Calculated properties

Nb2Ru3Sc (P4/mmm) was studied in DFT (PBEsol), where its lowest optical phonon at the zone centre (negative if imaginary) equals 92.98 cm⁻¹.